DFT results

formula  space group  case  method  remark  ΔHf [eV/atom]
NbW3Mo2  Imma, #74  -  PET-OMat-S (machine-learned potential)  -  -0.06
MgAl3Sc2Cd2  Immm, #71  -  PET-OMAD-S (machine-learned potential)  -  -0.26
Hf6CoZn2  P-62m, #189  -  MACE-MPA-0 (machine-learned potential)  -  -0.20
Hf3Zr3GaSb2  P-62m, #189  -  DFT-PBEsol  -  -0.66
ScOsGe  P-62m, #189  -  SevenNet-l3i5 (machine-learned potential)  -  -0.64
Be2H3BO5  P1, #1  sheet, 1 layer thick  HSE06+D3(BJ)  doubtful: it includes the strain energy of another functional's geometry  -1.89
Na2Pb2S3  C2/m, #12  -  DFT-HSE06  -  -0.82
YZr5Zn6  Immm, #71  -  DFT-PBEsol  -  -0.28
HfTi3C2N2  P4mm  -  DFT-r2SCAN  -  -1.48
Ru2PtNiAl4  P4/mmm, #123  -  DFT-r2SCAN  -  -0.86
Cd3Zn2Se3Te2  Cm, #8  -  DFT-HSE06  -  -0.70
BaLaSi2  Cmcm, #63  -  DFT-HSE06  -  -0.66
Y2TeS  P63/mmc, #194  -  DFT-PBEsol  -  -1.83
Si7C4Ge3  R3  -  DFT-PBEsol  -  0.13
InGa3Al2N6  C2, #5  -  DFT-HSE06  -  -0.73
ScAgTiS4  Imma  -  DFT-PBEsol  -  -1.30